{"compound": "Ba3Sc2O5Te", "space_group": "P4/mmm", "method": "DFT-r2SCAN", "ΔEf [eV atom⁻¹]": -3.21}